We ran HSE06 on Ba₆BiAl(BO₃)₆ (No. 164) and found that its calculated band gap is 4.28 eV. We ran r2SCAN on a NiPt(022̄1) slab (No. 166) and found that its work function is 4.96 eV. When ordered Mg₀.₅Zn₀.₅O (No. 33) is calculated with DD-r2SCANH with spin-orbit coupling, the excess of the least direct gap over the band gap by DD-r2SCANH is 0.00 eV. We ran HSE06 on MgTiV4O9 (P-3) and found that its calculated band gap is 1.92 eV. When SrYAl3O7 (Cmm2) (site: Sr) is calculated with an estimate of Ce³⁺'s light (r2SCAN+U ΔSCF and a learned potential's force constants, scaled to measurement), the estimated energy of Ce³⁺'s 5d-4f emission is 3.29 eV. We ran r2SCAN on V₁₂C₇ (No. 160) (without spin polarization) and found that its volume is 10.4 Å³ per atom. We ran r2SCAN+U+rVV10 on CsNi2SiO3(AsO4) (R-3) and found that its largest atomic moment is 1.72 μB, its magnetisation is 0.00 T and its lead of parallel spins over the best other order is -2 meV per magnetic atom. When ScHfCo₂Si₂ (No. 31) is calculated with r2SCAN, the largest atomic moment is 0.94 μB, the magnetisation is 0.00 T, the size of the spin polarisation at Fermi level is 0.00 % and the lead of parallel spins over the best other order is -28 meV per magnetic atom. When the (110) surface of CuCl2 (Pnnm) is calculated with HSE06, as a correction to r2SCAN+rVV10, the ionisation energy by HSE06 is 8.32 eV and the electron affinity by HSE06 at the most stable face is 5.44 eV. When Li₂₄Hf₁₂AsN₂₃ (No. 146) is calculated with HSE06, the calculated band gap with spin-orbit coupling is 2.39 eV. We ran r2SCAN on NiCu4Zn (C2) and found that its net moment is 0.00 μB per atom. When a WSi(001) slab (No. 129) (sites: 1) is calculated with RPA, on RPBE's structures, the adsorption energy of H in the RPA is -0.47 eV.